| Compound | Symmetry | Case | Method | Minimum optical phonon frequency ω_min at the Γ point (imaginary modes negative) [cm^-1] |
|---|---|---|---|---|
| Zn2Sn2As3P | C2 | - | PET-OMat-S (machine-learned potential) | 62.78 |
| UNi5 | F-43m | +3% biaxial strain in the (001) plane | DFT (r2SCAN) | 81.29 |
| Ti2RuNi2Ag5 | P4/mmm | - | DFT (PBEsol) | 48.13 |
| Ba6SnO8 | Fm-3m | - | DFT (PBEsol) | 25.83 |